First-principles data

Calculations on a (100)-oriented FeB-type ZrSi surface (10.4-Å-thick slab) with DFT-LDA yield a workfunction of 3.00 eV. Calculations on a (001)-oriented tetragonal FeNi2 surface [I4/mmm, No. 139] (15.9-Å-thick slab) with DFT (PBE) yield a workfunction of 4.53 eV. With DFT (PBEsol), we obtain for a (110)-oriented monoclinic Fe3Ni2 surface [C2/m, No. 12] (3.7-Å-thick slab) a workfunction of 4.64 eV. With DFT (PBEsol), we obtain for a (100)-cut slab of TaGa3 (~10 Å thick, outermost Ga replaced by Pd) a workfunction of 4.73 eV.